{"compound": "Ca2Ni4AgSb3", "space_group": "P-4m2", "method": "r2SCAN+rVV10", "V/N [A^3/atom]": 18.8}
{"compound": "Sc2Co9Ga", "space_group": "P4/mmm", "method": "HSE06", "magnetization M [Bohr magnetons per atom]": 1.04}
{"compound": "1T-tin diselenide", "space_group": "P-3m1", "method": "HSE06+D3(BJ)", "K0 [GPa]": 41}
{"compound": "Cd5HgSSe5", "space_group": "P3m1", "method": "PBEsol", "elastic Debye temperature θD [K]": 175.8}
{"compound": "ZnNiN", "space_group": "P4/mmm", "system": "cell parameters taken from MgNiN", "method": "PBEsol+DMFT", "maximum PM-phase persistent d-shell moment [μ_B]": 0.211, "maximum short-time (τ = 0) d-shell moment [μ_B]": 1.032, "quasiparticle mass enhancement": 1.594}
{"compound": "Cs2Rb2Au2PAs", "space_group": "Pm", "method": "PET-OMat-S (machine-learned potential)", "lowest optical phonon frequency at Γ (imaginary shown as negative) [cm⁻¹]": 10.38}
{"compound": "LuAuPd4", "space_group": "F-43m", "method": "PBEsol+U", "near-Fermi-level density of states (DOS, window half-width ≈ 0.2 eV) [states/eV per atom]": 0.611}
{"compound": "TiMoTaC3", "space_group": "P3m1", "method": "vdW-DF3-opt2", "near-Fermi-level density of states (DOS, window half-width ≈ 0.2 eV) [states/eV per atom]": 0.401}
{"compound": "SrReTeO6", "space_group": "P312", "method": "HSE06", "V/N [A^3/atom]": 14.7}
{"compound": "AuAlS2", "space_group": "R3m", "method": "PBEsol", "E_f [eV per atom]": -0.57}
{"compound": "Y4BiSbS4", "space_group": "P4/mmm", "method": "PBEsol", "E_f [eV per atom]": -1.36}
{"compound": "Mg3SeTe2", "space_group": "P-3m1", "method": "HSE06", "calculated Eg [eV]": 1.16}